chalcopyrite CuTlSe2, (110) face, 6.2 Å thick film / PBEsol / E_vac − E_CBM: 4.74 eV
AlInGa6Sb8 (#216) / PET-OMat-S (machine-learned potential) / Hill-averaged shear modulus GH: 26.45 GPa / isotropic Young's modulus in the Voigt–Reuss–Hill (VRH) scheme: 65.31 GPa / maximum phonon frequency at Γ (simulation cell): 292.0 cm-1 / mixing energy relative to AlGa3Sb4 and InGa3Sb4 in the P-43m structure: 2.492 meV atom⁻¹ / polycrystalline Poisson's ratio ν (Hill average): 0.235 / hardness (Vickers, empirical estimate): 3.994 GPa
Al4PAs3 (#8), (010) face, 6.0 Å thick film / PET-OMat-S+D3(BJ) (machine-learned potential) / surface energy per unit area: 0.95 J/m^2
tantalum (Ta), thin (111)-oriented layer, about 10 Å thick, with titanium in place of the outermost tantalum / PBEsol / workfunction: 3.42 eV
AlInN2 (#166), (11-20) face, 7.6 Å thick film / MACE-MPA-0 (machine-learned potential) / surface energy per unit area: 1.52 J/m^2
Zr5GaSn3 (P63/mcm) / LDA / E_form: -0.75 eV atom⁻¹
CaPd5 (#191) / PBE / density of states N(E) averaged over approximately EF ± 0.4 eV: 0.809 states/eV per atom
TiSSe, bromine replacing selenium in a sheet, 14.3% Br doping / PBEsol (remark: doubtful) / workfunction: 5.20 eV
PdAu (#166) / PBE (remark: doubtful) / density of states N(E) averaged over approximately EF ± 0.4 eV: 0.672 states/eV per atom
GaAlN2 (P3m1), neutral Al vacancy, 36-atom cell / PBE / largest atomic spin magnetic moment: 0.665 μB
In3P2Sb (#44), (010) face, 12.9 Å thick film / PBE (remark: doubtful: it includes the strain energy of another functional's geometry) / surface energy per unit area: 0.58 J/m^2
NaLiCoAlO4 (Cm) / PBEsol / mass density: 4.261 g/cm^3 / mean distance to the closest neighbouring atom: 1.966 Å / length of lattice vector a: 10.14 Å / lattice constant b: 2.845 Å / unit cell dimension c: 4.918 Å / conventional unit cell angle β: 98.98 degrees
YRuBi (#216), (110) face, 9.4 Å thick film / MACE-MPA-0 (machine-learned potential) / surface energy per unit area: 0.74 J/m^2
NaCuAs (P63/mmc), (11-20) surface, 6.1 Å film / r2SCAN / workfunction: 4.32 eV
Bi4I3Br (Cm), Pb substituting for Bi (site 3 of 4), 1 in 12 / PBE+D3(BJ) (remark: doubtful) / net magnetic moment of the simulation cell (spin only): 0.498 μB / largest atomic spin magnetic moment: 0.108 μB
LiC (#71), neutral vacant lithium site, supercell of 32 atoms / rSCAN / net magnetic moment of the simulation cell (spin only): 1 μB / largest atomic spin magnetic moment: 0.058 μB
WMoGeSi3 (P4mm), (110) surface, 9.1 Å film / PW91 / workfunction: 4.31 eV
Ge4Te3Se, Sb substituting for Te (site 2 of 2) in a sheet, 8.33% Sb / PBEsol / workfunction: 4.38 eV
WSiC2 (P63mc) / PET-MAD-S 1.6 (machine-learned potential) / V/N: 11.4 Å3/atom
AgCrSeTe (#160), (11-20) face, 7.5 Å thick film / PET-OMat-S (machine-learned potential) / surface energy per unit area: 0.37 J/m^2
CdZn2Te3 (#156) / HSE03 / computed largest spacing between adjacent energy levels near the Fermi level: 1.496 eV / computed E_LUMO − E_HOMO: 1.496 eV
Si3Ge3N8 (#166) / PBEsol+D3 / mh* (harmonic average over directions): 0.648 mₑ
orthorhombic TiNiSi (Pnma), (010) surface, 7.3 Å film / PBE / density of states N(E) averaged over approximately EF ± 0.2 eV: 1.063 states/eV per atom
WGeSi (#107), -1% biaxial strain in the (001) plane / r2SCAN / density of states N(E) averaged over approximately EF ± 0.4 eV: 0.175 states/eV per atom
Fe2TeSe (#166), (11-20) face, 7.3 Å thick film / RPBE (remark: doubtful) / computed E_gap: 0.00 eV
ZrHfO4 (#119), bismuth replacing hafnium, sublattice concentration 1/5 / mBJ / net magnetic moment of the simulation cell (spin only): 1 μB / largest atomic spin magnetic moment: 0.175 μB
Fe4Ni3PdB8 (Cm) / MACE-MPA-0 (machine-learned potential) / bulk modulus B0: 219 GPa
β-tellurium dioxide, freestanding sheet, 1-layer-thick film / PBEsol+D3(BJ) / ionization potential (IP): 5.62 eV
Mo3VS6Te2 (#156), phosphorus replacing sulfur (site 6 of 6), sublattice concentration 1/18 / PBE+D3(BJ) / length of lattice vector a: 3.236 Å / unit cell dimension c: 24.60 Å / average distance from the impurity site to the 3 nearest atoms: 2.431 Å / relative change in volume per atom: -0.439 %
AgCuS2 (P21/c) / PBE+D3(BJ) (remark: doubtful: it includes the strain energy of another functional's geometry) / E_form: -0.09 eV atom⁻¹
Sc2GaN3, (10-10) film, about 8 Å thick ({211} on the underlying cubic axes), with Bi for the outermost Sc / GLLB-SC / computed direct gap Eg,dir: 1.408 eV
GeSi5N8 (#82), neutral vacant silicon site (site 2 of 2), vs. pure elements, 28 atoms/cell / PBE / formation energy: 10.12 eV